Simulation summary

r²SCAN+rVV10 predicts that bis(acetylacetonato)dioxomolybdenum adsorbed on a full inhibitor layer of aniline (bound by aniline → C6H6N* + ½ H2; 2.6 per nm²) on Mo (110), bare (1.54 nm² supercell) (remark: not checked against measurements) has an energy of molecular adsorption, with negative values meaning bound of -1.18 eV. optB88-vdW//r²SCAN+rVV10 predicts that bis(ethylcyclopentadienyl)ruthenium adsorbed on a full inhibitor layer of acetic acid (bound by AcOH → C2H3O2* + ½ H2; 7.4 per nm²) on W (110), bare (1.48 nm² supercell) (remark: not checked against measurements) has an energy of molecular adsorption, with negative values meaning bound of -0.74 eV. ωB97M-V//r²SCAN+rVV10 gives (cyclopentadienyl)trimethoxohafnium adsorbed on a full inhibitor layer of (dimethylamino)trimethylsilane (bound by SiMe3(NMe2) + H* → SiC3H9* + C2H7N; 2.8 per nm²), less one molecule per cell, on amorphous SiO2 film surface with an areal OH density of 4.1/nm² (1.45 nm² supercell) (remark: not checked against measurements; one patch of a glass that a learned potential made; the slab has a lower form) an energy of molecular adsorption, with negative values meaning bound of -0.85 eV. ωB97M-V//r²SCAN+rVV10 gives bis(tert-butylimido)bis(dimethylamido)molybdenum adsorbed on a full inhibitor layer of (dimethylamino)trimethylsilane (bound by SiMe3(NMe2) + H* → SiC3H9* + C2H7N; 2.7 per nm²) on amorphous Al2O3 film surface with an areal OH density of 7.2/nm² (1.11 nm² supercell) (remark: not checked against measurements; crowded by its periodic images; one patch of a glass that a learned potential made; the slab has a lower form) an energy of molecular adsorption, with negative values meaning bound of -1.05 eV. r²SCAN+rVV10 predicts that HfCl4 adsorbed on β-Si3N4(0001) surface terminated with 6.0 OH nm⁻² and 6.0 NH nm⁻² (1.50 nm² supercell) (remark: not checked against measurements; includes a surface proton's move; the slab has a lower form) has an energy of molecular adsorption, with negative values meaning bound of -1.51 eV. optB88-vdW//r²SCAN+rVV10 gives tetrakis(dimethylamido)hafnium adsorbed on a full inhibitor layer of trimethylamine (bound by NMe3 → C3H8N* + ½ H2; 3.2 per nm²), less one molecule per cell, on Ru (0001), bare (1.57 nm² supercell) (remark: not checked against measurements) an energy of molecular adsorption, with negative values meaning bound of -1.18 eV. r²SCAN+rVV10 gives (cyclopentadienyl)trimethoxohafnium adsorbed on a full inhibitor layer of bis(dimethylamino)dimethylsilane (bound by SiMe2(NMe2)2 + H* → SiC4H12N* + C2H7N; 1.7 per nm²) on amorphous HfO2 film surface with an areal OH density of 6.7/nm² (1.19 nm² supercell) (remark: not checked against measurements; one patch of a glass that a learned potential made) an energy of molecular adsorption, with negative values meaning bound of -0.85 eV. optB88-vdW//r²SCAN+rVV10 predicts that bis(cyclopentadienyl)dimethylhafnium adsorbed on bare TiN(100) (1.16 nm² cell) (remark: not checked against measurements) has an energy of molecular adsorption, with negative values meaning bound of -0.99 eV. r²SCAN+rVV10 predicts that MoCl5 adsorbed on OH-terminated a-MoO3 (4.1 OH/nm²) as a model for molybdenum native oxide (1.46 nm² supercell) (remark: not checked against measurements; one patch of a glass that a learned potential made) has an energy of molecular adsorption, with negative values meaning bound of -1.14 eV.